DFT results

Mn₂WSe₄ [No. 1] | r2SCAN | Pugh ratio (K/G): 1.61 | longitudinal wave velocity: 3.08 km/s | shear-wave speed cs: 1.79 km/s | average speed of sound: 1.99 km/s | T_Debye: 212 K | glass limit of κ_lat: 0.47 W/m-K
Fe₃B₄ [No. 71] | r2SCAN (remark: metallic, and in good metals electrons carry most of the heat) | Pugh ratio (K/G): 1.62 | longitudinal wave velocity: 8.63 km/s | shear-wave speed cs: 5.02 km/s | average speed of sound: 5.57 km/s | T_Debye: 838 K | glass limit of κ_lat: 2.7 W/m-K
SmRh4B4 [P42/nmc] | r2SCAN (remark: metallic, and in good metals electrons carry most of the heat) | Pugh ratio (K/G): 2.33 | longitudinal wave velocity: 6.31 km/s | shear-wave speed cs: 3.30 km/s | average speed of sound: 3.69 km/s | T_Debye: 483 K | glass limit of κ_lat: 1.4 W/m-K
Ca₂CrZrO₆ [No. 14] | r2SCAN+U | Pugh ratio (K/G): 1.81 | longitudinal wave velocity: 8.28 km/s | shear-wave speed cs: 4.67 km/s | average speed of sound: 5.20 km/s | T_Debye: 682 K | glass limit of κ_lat: 1.9 W/m-K